Simulation summary

| Crystal | Symmetry | System | Theory | Remark | Result |
|---|---|---|---|---|---|
| monoclinic SnGeSeS | Pm, monoclinic | superlattice with 2/2 periodicity | DFT (r2SCAN) | - | hole conductivity effective mass (directional harmonic mean) 0.347 m₀ |
| HfTiBC | Pmc21 | 1 + 1 superlattice | r²SCAN+rVV10 | - | electronic DOS in a window of about ±0.4 eV centered on the Fermi energy 0.272 states/eV per atom |
| hexagonal yttrium scandate | P63/mmc, hexagonal | - | PW91 | doubtful: it includes the strain energy of another functional's geometry | formation energy per atom -3.70 eV atom⁻¹ |
| monoclinic HgAlGaS4 | P2, monoclinic | superlattice with 2/2 periodicity | DFT (PBEsol) | - | formation energy per atom -0.71 eV atom⁻¹ |
| tetragonal Nb2CN | P4/nmm, tetragonal | - | MACE-MPA-0 (machine-learned potential) | - | cell volume per atom 11.3 Å³/atom |
| orthorhombic FeCoB2 | Pmn21, orthorhombic | - | DFT (LDA) | - | total magnetic moment per atom 0.27 Bohr magnetons per atom |
| WSeTe | - | two-dimensional crystal, bilayer, 180° twist, Te on top of Se | hybrid DFT (HSE06) | - | theoretical E_gap 1.26 eV |
| molybdenum ditelluride | - | two-dimensional crystal, bilayer, 180° twist, Te on top of Mo | PBE+D3(BJ) | - | theoretical E_gap 0.82 eV |